Calculated properties

Cu2SiS3 (Cmc21) by DFT (r2SCAN) => one-dimensional root-mean-square displacement of silicon at 0 K 4.8 pm, one-dimensional root-mean-square displacement of silicon at 300 K 8.0 pm, one-dimensional root-mean-square displacement of sulfur at 0 K 4.9 pm, one-dimensional root-mean-square displacement of sulfur at 300 K 8.6 pm, one-dimensional root-mean-square displacement of copper at 0 K 5.2 pm, one-dimensional root-mean-square displacement of copper at 300 K 11.6 pm